DFT results

At the HSE06 level, a complex of Si-site Al and a C-on-Si antisite in 4H-silicon carbide (4H polytype, charge 0, spin 1/2, on the quasi-cubic site of Si and the quasi-cubic site of Si, about C1 symmetry, nucleus: Si with 4 C at 1.86 to 1.94 Å, 1.94 Å from the atom with the most spin) (remark: the isotropic part lacks core polarization) shows a ²⁹Si isotropic hf coupling (A_xx + A_yy + A_zz)/3 of 23.3 MHz and a ²⁹Si anisotropic hyperfine parameter b (with A∥ = a + 2b) of -0.46 MHz. At the DD-PBE0 on HSE06 geometries level, a complex of substitutional Au and substitutional Sb in diamond cubic silicon [Fd-3m, cubic] (charge -1, spin 1/2, about Cs symmetry, nucleus: Si with 3 Si at 2.32 to 2.37 Å and 1 Au at 2.37 Å, 2.37 Å from the atom with the most spin, mean of 2 alike) (remark: the isotropic part lacks core polarization) shows a ²⁹Si isotropic hf coupling (A_xx + A_yy + A_zz)/3 of -91.5 MHz and a ²⁹Si anisotropic hyperfine parameter b (with A∥ = a + 2b) of -20.1 MHz. At the HSE06 level, a complex of N-site C and a Si-on-N antisite in beta-silicon nitride [P63/m, hexagonal] (charge -1, spin 1/2, on the N site with 3 Si at a mean 1.73 Å and the N site with 3 Si at a mean 1.73 Å, about C1 symmetry, nucleus: Si with 4 N at 1.69 to 1.74 Å, 3.05 Å from the atom with the most spin) (remark: this charge is never the stable one; the isotropic part lacks core polarization) shows a ²⁹Si isotropic hf coupling (A_xx + A_yy + A_zz)/3 of -50.6 MHz and a ²⁹Si anisotropic hyperfine parameter b (with A∥ = a + 2b) of -2.28 MHz. According to DD-PBE0 on HSE06 geometries, Sn on Ge's site next to a vacancy of Si in zinc-blende SiGe [F-43m] (an ordered alloy, charge +1, spin 1/2, about Cs symmetry, nucleus: Si with 4 Ge at 2.39 to 2.40 Å, 2.4 Å from the atom with the most spin, mean of 2 alike) (remark: sensitive to the k-mesh; the isotropic part lacks core polarization) has a ²⁹Si isotropic hf coupling (A_xx + A_yy + A_zz)/3 of -6.16 MHz and a ²⁹Si anisotropic hyperfine parameter b (with A∥ = a + 2b) of -3.92 MHz.